First-principles data

| Compound | Space group | System | Functional | Remark | Shortest Mo–O separation, defect charge +3 [Å] | off-center displacement of Mo (charge state +3) [Å] |
|---|---|---|---|---|---|---|
| ceria (CeO2) | Fm-3m, no. 225 | point defect Mo_Ce | hybrid DFT (HSE06) | this charge state isn't settled | 1.78 | 0.09 |